DFT results

PBEsol predicts that TiZn2Ge in P4/mmm (constrained to the HfZn2Ge lattice) has an electronic DOS in a window of about ±0.2 eV centered on the Fermi energy of 0.403 states/eV per atom, an average Fermi velocity of 5.468 10⁵ m/s, a direction-averaged Drude plasma frequency of 5.092 eV, a free-carrier plasma energy in the ab plane of 5.215 eV, an unscreened plasma frequency along c of 4.835 eV and a directionally averaged resistivity–mean free path product of 13.73 10⁻¹⁶ Ω m².